At the r2SCAN level, AuAsOSe (P21) shows a volume of 23 Å³/atom.

At the r2SCAN level, Ca3Ag2Zn2P4 (P-3m1) shows a volume of 20 Å³/atom.

At the r2SCAN level, Na3YCr2S6 (C2/m) shows a volume of 19 Å³/atom.

According to r2SCAN, ErIrSn (P-62m) has a volume of 21 Å³/atom.